DFT results

- disordered RuO<sub>2</sub> adlayer on Ru(0001) with surface OH coverage of 3.8 per nm² (model of native RuOx on Ru), reaction O-H* + RuCp2 → O-Ru(C5H5)* + CpH (RuCp2 = bis(cyclopentadienyl)ruthenium), lateral cell area: 1.57 nm²: optB88-vdW//r²SCAN+rVV10 (remark: r2SCAN+rVV10 missed its lab check on barriers; its electronic state is in doubt; one patch of a glass that a learned potential made) ΔE‡ (from the adsorbed state) 1.44 eV, E<sub>TS</sub> relative to the separated reactants 0.32 eV
- amorphous HfO<sub>2</sub> with 6.7 OH/nm², reaction [C8H17S]* + Hf(NMe2)4 → NMe2* + [C8H17S]Hf(NMe2)3 (Hf(NMe2)4 = tetrakis(dimethylamido)hafnium) at a full inhibitor layer of 1-octanethiol (bound by OctSH + OH* → C8H17S* + H2O; 4.2 per nm²), lateral cell area 1.19 nm², under 10 Pa of gas: transition-state theory on optB88-vdW//r²SCAN+rVV10 (remark: not checked against measurements; a higher saddle may lie on the way; from a constrained structure, not a true saddle; one patch of a glass that a learned potential made; with estimated vibrations) activation energy of the reaction from the adsorbed state, from the local Arrhenius slope at 250 °C 3.04 eV, log10(k/s⁻¹) from the adsorbed state at 250 °C -21.8, log10 of the backward rate constant (s⁻¹) at 250 °C 12.9, log10 of the reactive sticking coefficient at 250 °C -33.3
- H-terminated Si(110) (one H per top-layer Si atom), MoOCl4 adsorbed, lateral cell area 1.25 nm², under 10 Pa of gas: transition-state theory on r²SCAN+rVV10 (remark: not checked against measurements; an electron probably moves on adsorption) base-10 logarithm of the equilibrium fractional coverage of the intact adsorbate at 250 °C, without reactions -7.3
- bare W(110), reaction C6H6N* + NH3 → aniline + NH2* at a full inhibitor layer of aniline (bound by aniline → C6H6N* + ½ H2; 2.7 per nm²), 1.48 nm² cell: rev-vdW-DF2//r²SCAN+rVV10 (remark: r2SCAN+rVV10 missed its lab check on layers' densities and losses) E<sub>TS</sub> relative to the separated reactants 0.38 eV, energy of the adsorbed products relative to the separated reactants 0.33 eV, ΔE<sub>rxn</sub> (separated reactants → separated products) 1.35 eV, energy required to desorb the gaseous product 1.03 eV
- Cu (111), bare, reaction [C4H9S]* + Cu(hfac)2 → hfac* + [C4H9S]Cu(hfac) (Cu(hfac)2 = bis(hexafluoroacetylacetonato)copper) at a full inhibitor layer of butanethiol (bound by BuSH → C4H9S* + ½ H2; 6.1 per nm²), less one molecule per cell,, lateral cell area: 1.48 nm²: rev-vdW-DF2//r²SCAN+rVV10 (remark: not checked against measurements; a surface atom is drawn up, over an unknown barrier; from a constrained structure, not a true saddle; the adsorbed precursor is ionized, so this holds only at about one per cell) ΔE‡ (from the adsorbed state) 2.52 eV
- Ru (0001), bare, reaction [C12H28NSi]* + HfCl4 → Cl* + [C12H28NSi]HfCl3* at a full inhibitor layer of (dimethylamino)dimethyl(octyl)silane (bound by SiMe2(nOct)(NMe2) → SiC12H28N* + ½ H2; 1.9 per nm²), less one molecule per cell,, lateral cell area 1.57 nm², under 10 Pa of gas: transition-state theory on rev-vdW-DF2//r²SCAN+rVV10 (remark: not checked against measurements; from a constrained structure, not a true saddle; the product can fall back, so it assumes a further step that takes 1 s; the reference layer relaxed to a lower form; with estimated vibrations) log10(net TOF / s⁻¹) at 150 °C, without competing reactions -10.1, log10(net TOF / s⁻¹) at 250 °C, without competing reactions -10.7, log10(net TOF / s⁻¹) at 350 °C, without competing reactions -11.0
- clean (100) surface of TiN, MoCl5 adsorbed on a full inhibitor layer of methanesulfonic acid (bound by MeSO3H → CH3SO3* + ½ H2; 5.6 per nm²), lateral cell area: 1.78 nm²: rev-vdW-DF2//r²SCAN+rVV10 (remark: not checked against measurements; the adsorbed precursor is ionized, so this holds only at about one per cell) adsorption energy of the intact molecule, negative when bound -0.81 eV
- amorphous SiO2 with 4.1 OH per nm², H2O adsorbed on a full inhibitor layer of butanoic acid (bound by nPrCOOH + OH* → C4H7O2* + H2O; 3.4 per nm²), 1.45 nm² cell: r²SCAN+rVV10 (remark: this method missed its lab check on layers' densities and losses; one patch of a glass that a learned potential made; the slab has a lower form) adsorption energy of the intact molecule, negative when bound -0.57 eV